When a Ca–Sc defect pair (Ca_{Al}–Sc_{Al}) in aluminium nitride (AlN) (charge +1, spin 1, about Cs symmetry, nucleus: Ca with 5 N at 2.18 to 2.75 Å, part of the defect, 2.22 Å from the atom with the most spin) is calculated with PBEsol on HSE06 geometries (remark: the isotropic part lacks core polarization), the isotropic ⁴³Ca hyperfine coupling a is 1.60 MHz and the anisotropic ⁴³Ca hyperfine constant b (A∥ = a + 2b) is -3.07 MHz.
When C on O's site next to Ca on Al's site in alpha-Al2O3 in R-3c (charge 0, spin 1/2, about C1 symmetry, nucleus: Ca with 5 O at 2.10 to 2.48 Å and 1 C at 2.31 Å, part of the defect, 2.31 Å from the atom with the most spin) is calculated with PBEsol on HSE06 geometries (remark: this charge is never the stable one; the isotropic part lacks core polarization), the isotropic ⁴³Ca hyperfine coupling a is 1.55 MHz and the anisotropic ⁴³Ca hyperfine constant b (A∥ = a + 2b) is -0.89 MHz.
When a Ca–Ta defect pair (Ca_{Zr}–Ta_{Zr}) in baddeleyite (zirconium(IV) oxide) (charge 0, spin 1/2, about C1 symmetry, nucleus: Ca with 7 O at 2.25 to 2.41 Å, part of the defect, 2.28 Å from the atom with the most spin) is calculated with PBEsol on HSE06 geometries (remark: this charge is never the stable one; the isotropic part lacks core polarization), the isotropic ⁴³Ca hyperfine coupling a is 2.16 MHz and the anisotropic ⁴³Ca hyperfine constant b (A∥ = a + 2b) is -0.14 MHz.
We ran PBEsol on HSE06 geometries on a Ca–Ca defect pair (Ca_{Ga}–Ca_{Ga}) in gallium mononitride (GaN) (charge -1, spin 1/2, about Cs symmetry, nucleus: Ca with 5 N at 2.20 to 2.93 Å, part of the defect, 2.29 Å from the atom with the most spin) (remark: the isotropic part lacks core polarization) and found that its isotropic ⁴³Ca hyperfine coupling a is 4.25 MHz and its anisotropic ⁴³Ca hyperfine constant b (A∥ = a + 2b) is -1.09 MHz.